Calculated properties

Crystal  Symmetry  Case  Method  Remark  Result
BaGe3Sr(100) surface  Cmcm, #63  9.7 Å film  optB88-vdW  doubtful: it includes the strain energy of another functional's geometry  surface formation energy 1.03 J/m^2
Au2Zn4Zr3  C2/m, #12  -  r2SCAN  -  density of states N(E) averaged over approximately EF ± 0.2 eV 0.629 states/eV per atom
Hf2Pt9Ta  P4/mmm, #123  Mo substituting for Hf, 1 in 4  PBEsol  -  density of states N(E) averaged over approximately EF ± 0.4 eV 0.536 states/eV per atom; spin polarisation in the vicinity of the Fermi level 20.77 %; M_tot per cell 3.46 μ_B; maximum local spin moment 1.950 μ_B
Al2As2GaP(010) surface  Imm2, #44  17.8 Å film  LDA  -  VBM depth below vacuum 5.43 eV
GeO8TiZr2  P2, #3  -  HSE06  -  calculated maximum gap around the Fermi energy 4.705 eV; calculated energy of the lowest unoccupied state relative to the highest occupied state 4.705 eV
Bi2Sb2SeTe5  C2/m, #12  Pb substituting for Bi, 1 in 6  r2SCAN+D3(BJ)  -  cell parameter a 7.423 angstrom; unit-cell parameter b 4.286 angstrom; cell length c 20.59 angstrom; average bond length at the dopant site (6 nearest neighbors) 3.119 angstrom; volume change per atom -1.170 %
Pt3Ni  Pmmm  (110) surface, 8.8 Å film  EAM (force field)  -  surface formation energy 2.26 J/m^2
As3Ga2In5P4  Cm, #8  -  PBEsol+D3(BJ)  -  calculated energy of the lowest unoccupied state relative to the highest occupied state 0.000 eV
Rh3W(100) surface  Pmmn, #59  10.8 Å film  HISS  doubtful: it includes the strain energy of another functional's geometry  surface formation energy 2.88 J/m^2
HfSbTe4  C2/m, #12  -  MACE-MPA-0 (machine-learned potential)  doubtful: it includes the strain energy of another functional's geometry  E_form -0.46 eV per atom
manganese aluminum(110) surface  Pm-3m, #221  6.2 Å film  PBEsol  -  density of states N(E) averaged over approximately EF ± 0.2 eV 0.783 states/eV per atom; spin polarisation in the vicinity of the Fermi level -47.60 %; maximum local spin moment 2.758 μ_B
GaMg3(11-20) surface  P-6m2, #187  7.9 Å film  LDA  doubtful: it includes the strain energy of another functional's geometry  surface formation energy 0.74 J/m^2